PBEsol ΔSCF on r²SCAN+rVV10 geometries gives a surface Hf atom (bonded to 6 O, and to N of the adsorbate; 1.3 Å below the adsorbate-free surface's top heavy atom; one of 3 alike) beside the adsorbed product of the step ZrCp(NMe2)3 → Zr(C5H5)(NMe2)2* + NMe2* on clean m-HfO2(-111) (coverage 0.76 per nm²) (remark: its lab check passed, but had no case like this; the product may have lower forms; less sure for a transition metal in a compound) a core-level Hf 4f7/2 binding-energy shift (relative to the substrate's own line) of -0.04 eV.